Compound, Space group, System, Theory, "Electronic band gap used (HSE06 hybrid functional, spin-orbit effects included) [eV]"
RaLa2ZnTe5, I4/mcm, "temperature: 900, bands: hse06, carriers: electrons, doping: 19", r2SCAN's bands fitted to HSE06's (with spin-orbit coupling), 0.77
SrPo, Fm-3m, "temperature: 300, bands: hse06, carriers: electrons, doping: 19", r2SCAN's bands fitted to HSE06's (with spin-orbit coupling), 1.37
Sc6MoO12, R-3, -, r2SCAN's bands fitted to HSE06's (with spin-orbit coupling), 3.79
Lu3YC3, R3c, "temperature: 600, bands: hse06, carriers: holes, doping: 19", r2SCAN's bands fitted to HSE06's (with spin-orbit coupling), 1.16
BiRh3S6, P-31c, "temperature: 900, bands: hse06, carriers: holes, doping: 19", r2SCAN's bands fitted to HSE06's (with spin-orbit coupling), 0.73
PbS2, P2, "temperature: 300, bands: hse06, carriers: holes, doping: 19", r2SCAN's bands fitted to HSE06's (with spin-orbit coupling), 0.79
Ge5Te4Se, R3m, "temperature: 600, bands: hse06, carriers: electrons, doping: 19", r2SCAN's bands fitted to HSE06's (with spin-orbit coupling), 0.59
SiTe2, I-42d, "temperature: 900, bands: hse06, carriers: electrons, doping: 19", r2SCAN's bands fitted to HSE06's (with spin-orbit coupling), 1.54
La2MoO6, I41/acd, -, r2SCAN's bands fitted to HSE06's (with spin-orbit coupling), 4.00
TiAuAl, F-43m, "temperature: 300, bands: hse06, carriers: electrons, doping: 19", r2SCAN's bands fitted to HSE06's (with spin-orbit coupling), 1.01
CuAuWTe4, Ama2, -, r2SCAN's bands fitted to HSE06's (with spin-orbit coupling), 0.90
Tl2InGaTe4, P4/nbm, "temperature: 600, bands: hse06, carriers: electrons, doping: 19", r2SCAN's bands fitted to HSE06's (with spin-orbit coupling), 0.80